Calculated properties

Compound & System & Method & Remark & Vertical optical ionization energy, hole to the valence band, initial charge state 0 [eV] \\
\hline
m-HfO$_{2}$ & sodium on the hafnium site, net spin moment: 1 μB for charge 0, 0 μB for charge -1, metastable defect configuration for charge 0 & DD-r²SCAN & the host also self-traps holes; such values missed their lab check & 3.08 \\